First-principles data

| Compound | Space group | Functional | Result | experiment |
|---|---|---|---|---|
| Na₂ZnSnGe₄ | I-42d | r2SCAN | volumetric mass density 4.84 g/cm³; cohesive energy 2.92 eV/atom | - |
| 1T-niobium disulphide | P-3m1 | r²SCAN+rVV10 | volumetric mass density 4.47 g/cm³; ΔE vs. competing phases 43 meV per atom; cohesive energy 5.47 eV/atom; total DOS at the Fermi energy 0.64 per eV per atom | NbS2 (phase not stated): density = 4.4 g/cm³, cohesive energy = 5.68 eV per atom |
| CsDyZnTe₃ | Cmcm | r²SCAN+rVV10 | volumetric mass density 5.81 g/cm³; ΔE vs. competing phases -22 meV per atom | density = 5.803 g/cm³ (orthorhombic, 153 K, calculated from X-ray cell) |
| Pt7Te2Se6 | P-3m1 | rev-vdW-DF2 | volumetric mass density 11.17 g/cm³; ΔE vs. competing phases 42 meV per atom; total DOS at the Fermi energy 0.50 per eV per atom | - |
| SrRhAl₄Si₂ | P4/mmm | r2SCAN | volumetric mass density 3.92 g/cm³; ΔE vs. competing phases 203 meV per atom; cohesive energy 4.24 eV/atom; total DOS at the Fermi energy 0.31 per eV per atom | - |
| YAsO₃ | P2₁/c | r²SCAN+rVV10 | volumetric mass density 5.35 g/cm³; ΔE vs. competing phases -3 meV per atom; cohesive energy 5.91 eV/atom | - |
| DyNiCuSi₂ | P4/nmm | r2SCAN | volumetric mass density 7.56 g/cm³; ΔE vs. competing phases -10 meV per atom; total DOS at the Fermi energy 0.29 per eV per atom | - |
| Ba₂WO₅ | P4mm | r2SCAN | volumetric mass density 6.27 g/cm³; ΔE vs. competing phases 95 meV per atom; cohesive energy 6.14 eV/atom | - |
| Mn₂TiO₆ | P4₂/mnm | r²SCAN+U | volumetric mass density 4.85 g/cm³ | - |
| Cs₂MgHg₂Te₄ | Ibam | r²SCAN+rVV10 | volumetric mass density 5.87 g/cm³; ΔE vs. competing phases 6 meV per atom; cohesive energy 2.48 eV/atom | - |
| TiPt4Zn2Al | P4/mmm | PBEsol | volumetric mass density 14.34 g/cm³; ΔE vs. competing phases 34 meV per atom; total DOS at the Fermi energy 0.30 per eV per atom | - |
| AgNbO3 | R3c | r2SCAN | volumetric mass density 6.73 g/cm³; ΔE vs. competing phases 15 meV per atom; cohesive energy 5.64 eV/atom | AgNbO3 (phase not stated): density = 6.8 g/cm³ (theoretical (X-ray) density) |
| Ti4P3S | P-3m1 | r2SCAN | volumetric mass density 4.28 g/cm³; cohesive energy 5.33 eV/atom; total DOS at the Fermi energy 0.409 per eV per atom | - |
| Cs2PdSe16 | P-4b2 | r²SCAN+rVV10 | volumetric mass density 4.83 g/cm³; ΔE vs. competing phases -14 meV per atom; cohesive energy 2.94 eV/atom | - |
| SnSb4As3 | R3m | r2SCAN | volumetric mass density 6.21 g/cm³; cohesive energy 2.75 eV/atom; total DOS at the Fermi energy 0.242 per eV per atom | - |
| Li4TaH9 | R3 | r2SCAN | volumetric mass density 3.02 g/cm³; ΔE vs. competing phases -29 meV per atom; cohesive energy 2.87 eV/atom | - |
| ScGa₂ | Cmcm | BEEF-vdW | volumetric mass density 5.48 g/cm³; total DOS at the Fermi energy 0.50 per eV per atom | - |
| Cd₂SnSiAs₄ | I-4 | r²SCAN+rVV10 | volumetric mass density 5.41 g/cm³; ΔE vs. competing phases 2 meV per atom; cohesive energy 3.08 eV/atom | - |
| (Se₆)(Te₃Se₃) | R3 | r²SCAN+rVV10 | volumetric mass density 5.20 g/cm³; ΔE vs. competing phases 28 meV per atom; cohesive energy 2.63 eV/atom | - |
| barium iodate | C2/c | r2SCAN | volumetric mass density 4.81 g/cm³; ΔE vs. competing phases -142 meV per atom; cohesive energy 3.54 eV/atom | density = 5.23 g/cm³ (293 K) |
| LaYO₂Te | I4mm | r2SCAN | volumetric mass density 6.18 g/cm³; ΔE vs. competing phases 21 meV per atom; cohesive energy 6.46 eV/atom | - |
| Ti₂SiC MAX phase | - | r2SCAN | volumetric mass density 4.38 g/cm³; ΔE vs. competing phases 34 meV per atom; cohesive energy 6.27 eV/atom; total DOS at the Fermi energy 0.40 per eV per atom | - |
| HfZrMoTe₂ | I4mm | r²SCAN+D4 | volumetric mass density 8.66 g/cm³; total DOS at the Fermi energy 0.422 per eV per atom | - |
| Mg₃Ni₄O₈ | R-3m | r²SCAN+U | volumetric mass density 5.03 g/cm³; ΔE vs. competing phases 10 meV per atom | - |
| MnCo₃Al₂ | P4/mmm | r2SCAN | volumetric mass density 6.87 g/cm³; ΔE vs. competing phases 28 meV per atom; cohesive energy 4.49 eV/atom; total DOS at the Fermi energy 0.34 per eV per atom | - |
| BP4O7N3 | Cc | r2SCAN | volumetric mass density 2.72 g/cm³; ΔE vs. competing phases 16 meV per atom; cohesive energy 5.35 eV/atom | - |
| NaSi2 | P4132 | r2SCAN | volumetric mass density 2.03 g/cm³; cohesive energy 3.37 eV/atom; total DOS at the Fermi energy 0.028 per eV per atom | NaSi2 (tetragonal): density = 1.32 g/cm³ |
| BaZnO2 | P3121 | r2SCAN | volumetric mass density 5.80 g/cm³; ΔE vs. competing phases -11 meV per atom; cohesive energy 4.56 eV/atom | - |
| LaCuO₃ | C2/c | r²SCAN+U | volumetric mass density 5.96 g/cm³; ΔE vs. competing phases 37 meV per atom | - |
| Cs3As9P2 | Pbcn | r²SCAN+rVV10 | volumetric mass density 3.94 g/cm³; ΔE vs. competing phases 34 meV per atom; cohesive energy 2.99 eV/atom | - |
| Sr4BeAl7O3(BO3)8F | R3 | r2SCAN | volumetric mass density 2.74 g/cm³; ΔE vs. competing phases 42 meV per atom; cohesive energy 6.46 eV/atom | - |
| VCrMn₂Fe₂Ge₂ | R3m | revTPSS | volumetric mass density 8.68 g/cm³; total DOS at the Fermi energy 0.64 per eV per atom | - |